With the study of doping limits (r²SCAN+rVV10, against HSE06's band edges), we obtain for SnPbSr₂Te₄ [No. 166] a p-type doping limit above the valence-band top of -0.07 eV and a n-type doping limit below the conduction-band bottom of 0.84 eV. In the lab, BaTa2O6 (orthorhombic) shows a band gap of 4.1 eV. With DD-r²SCANH with spin-orbit coupling, we obtain for BaTa₂O₆ (barium metatantalate) [No. 51] a theoretical band gap of 4.82 eV. Calculations on MgBeSi2C3 [P63/mmc] with GW (G₀W₀@r²SCAN) yield a theoretical band gap of 2.70 eV. Calculations on ZnK₂Si₄ [No. 115] with HSE06 yield a theoretical least direct gap of 2.14 eV, a density of 1.61 g/cm³ and an energy above competing phases of 128 meV/atom. With r²SCAN+rVV10, we obtain for Pb7MoS24 [Pm] an energy of formation of -0.22 eV per atom. Calculations on Al₇Cu₂₄Sc [No. 221] with r2SCAN yield a shear modulus of 40 GPa and a Young's modulus of 109 GPa. With r²SCAN+rVV10, we obtain for Sn₂MgSb₂ [No. 36] an energy of formation of -0.03 eV per atom. Calculations on a (101̄1)-oriented surface of ordered GeTe₀.₅Se₀.₅ [No. 186] with r²SCAN+rVV10 yield a surface energy of 0.43 J/m². With HSE06, we obtain for HfCs₂I₄Br₂ [No. 136] a theoretical band gap of 3.32 eV. Calculations on ScTi5N4 [C2/m] with r2SCAN yield a shear modulus of 133 GPa and a Young's modulus of 329 GPa. Calculations on TiCdCu₂S₄ [No. 82] with r2SCAN yield an energy of formation of -0.85 eV per atom. With r2SCAN, we obtain for a (0001)-oriented surface of Ti₄PtTe₈ [No. 164] (slab: large) an adsorption energy of OH by r2SCAN of -0.12 eV. Calculations on Ga₃Al₂O₁₀As [No. 12] with r²SCAN+rVV10 yield a density-of-states mass of the electrons of 0.38 mₑ, a density-of-states mass of the holes of 9.83 mₑ, an electrons' least distance to the next band, among the states near their edge of 1.70 eV, an electron mass in the lightest direction of 0.37 mₑ, an electron mass in the heaviest direction of 0.40 mₑ and a distance from the electrons' edge to the other spin's of 0.00 eV. Calculations on Be₃HgTe₄ [No. 215] with r²SCAN+rVV10 yield a shear modulus of 29 GPa and a Young's modulus of 74 GPa. Calculations on InBrCl₂ [No. 12] with r²SCAN+rVV10 yield an electrons' distance to the next band at their edge of 0.69 eV, a holes' least distance to the next band, among the states near their edge of 0.02 eV, a hole mass in the lightest direction of 0.92 mₑ, a hole mass in the heaviest direction of 5.09 mₑ, a distance from the holes' edge to the other spin's of 0.00 eV and a holes' distance to the next band at their edge of 0.16 eV. Calculations on MgNa₄Cl₆ [No. 167] with r2SCAN yield a volume of 22.6 Å³ per atom.